{"compound": "HfZrTi₂O₈", "space_group": "C222, no. 21", "system": "uniaxial strain ∥ [001]: -1.6%", "method": "DFT-PBE", "remark": "doubtful", "electron effective mass m* [mₑ]": 0.76}
{"compound": "H₃Cu₂O₃Cl", "space_group": "R3̄m, no. 166", "method": "rSCAN", "density of states within about 0.4 eV of the Fermi energy [states/eV per atom]": 0.415}
{"compound": "TiGeSiO₆", "space_group": "P2, no. 3", "system": "uniaxial strain ∥ [001]: -3.6%, transverse dimensions constant", "method": "mBJ", "remark": "doubtful", "electron effective mass m* [mₑ]": 6.47}
{"compound": "half-Heusler ScNiSb", "space_group": "F4̄3m, no. 216", "method": "DFT (LDA)", "K0 [GPa]": 132}
{"compound": "Sr₂InNbO₆", "space_group": "Fm3̄m, no. 225", "method": "PBE0", "calculated direct gap Eg,dir [eV]": 6.100}
{"compound": "IrCo₃Si₄", "space_group": "R3, no. 146", "method": "GFN1-xTB (tight binding)", "G_VRH [GPa]": 62.93, "Hill-averaged Young's modulus [GPa]": 168.3, "elastic tensor component C11 [GPa]": 260.9, "elastic tensor component C12 [GPa]": 138.1, "elastic tensor component C13 [GPa]": 129.9, "elastic tensor component C33 [GPa]": 236.3}
{"compound": "Ba3SnNb2O9", "space_group": "P4/mmm", "method": "MACE-MPA-0 (machine-learned potential)", "K0 [GPa]": 130}
{"compound": "CsCu₃S₂", "space_group": "P3̄m1, no. 164", "system": "uniaxial strain ∥ [11̄00]: -4.5%, transverse dimensions constant", "method": "DFT-PBE", "mean distance to the closest neighbouring atom [Å]": 2.391, "shortest bond length from Cs to its first coordination sphere [Å]": 3.476, "maximum first-shell bond length around cesium [Å]": 3.603}
{"compound": "InGa₅Al₂Se₈", "space_group": "P3m1, no. 156", "system": "biaxially strained by +3% in the (0001) plane", "method": "PBE+D3(BJ)", "calculated Eg [eV]": 0.32}
{"compound": "yttrium oxybromide", "system": "two-dimensional crystal", "method": "DFT-HSE06", "electron affinity [eV]": 2.00}
{"compound": "δ′-niobium nitride", "space_group": "P6₃/mmc, no. 194", "method": "DFT-PBEsol", "remark": "without LO-TO splitting", "highest Γ-point phonon frequency [cm⁻¹]": 664}
{"compound": "LiAg₃Cl₂Br₂", "space_group": "P4mm, no. 99", "system": "uniaxial strain ∥ [100]: +1%", "method": "GFN1-xTB (tight binding)", "calculated direct gap Eg,dir [eV]": 2.674}